- freestanding (111)-oriented Hf0.5Zr0.5O2 thin film 3 cation layers thick, cut from the ferroelectric orthorhombic Pca2_1 phase, spontaneous polarization along c, Hf/Zr/Hf/Zr plane sequence, bare slab: HSE06 on r2SCAN+rVV10 geometries (remark: not checked against measurements) E_rel of the parent crystal (reference: bulk monoclinic P21/c) 66.5 meV per cation, ΔE_vac (P+ surface minus P− surface) -0.94 eV
- freestanding (101)-oriented HfO2 thin film 5 cation layers thick, cut from the ferroelectric orthorhombic Pca2_1 phase, polar c axis, bare surfaces: r2SCAN on r2SCAN+rVV10 geometries (remark: not checked against measurements) E_rel of the parent crystal (reference: bulk monoclinic P21/c) 61.7 meV per cation
- t-ZrO2 (001) slab in vacuum (P42/nmc, 4 cation layers), indexing cell 3.6 Å × 3.6 Å × 5.2 Å, H2O uptake of 2 per 26 Å² per side: one-shot HSE06 on r2SCAN+rVV10 orbitals and geometries (remark: not checked against measurements) E_rel of the parent crystal (reference: bulk monoclinic P21/c) 96.6 meV per cation